Calculated properties

r2SCAN+rVV10 predicts that Te<sub>2</sub>SO<sub>7</sub> (Pmn2<sub>1</sub>) has an E<sub>exf</sub> per unit area of 45.6 meV/Å².

vdW-DF-cx gives GeSbTe<sub>3</sub> (R-3) an E<sub>exf</sub> per unit area of 22.3 meV/Å².

optB86b-vdW predicts that Sn<sub>2</sub>O<sub>3</sub> (P2<sub>1</sub>/c) has an E<sub>exf</sub> per unit area of 24.6 meV/Å².